InGaZnO4 in a low-density amorphous state at 5.24 g/cm³, 24 Ga atoms, pristine, quenched model 6 by r²SCAN (remark: not checked against measurements; a learned potential made the glass) => standard deviation over atoms of the initial-state Ga 1s shift 0.32 eV, lowest initial-state Ga 1s binding-energy shift (relative to their mean) -0.63 eV, highest initial-state Ga 1s binding-energy shift (relative to their mean) 0.58 eV